At the r²SCAN on r²SCAN+rVV10 geometries level, intact adsorbed Al(OMe)3 on α-Al2O3 (0001) (hydroxylated, bridging OH: 15.3 nm⁻²) (surface coverage 0.73 nm⁻²) shows a ΔE_vac (adsorbate-covered minus adsorbate-free surface) of 0.18 eV. According to r²SCAN on r²SCAN+rVV10 geometries, reacted SiF4 (split into F3Si (on Hf and O) and F (on Hf)) on bare monoclinic HfO2(001) (coverage 0.95 per nm²) (remark: the surface is metastable, as it has a lower form; other products may be lower) has a ΔE_vac (adsorbate-covered minus adsorbate-free surface) of 0.26 eV.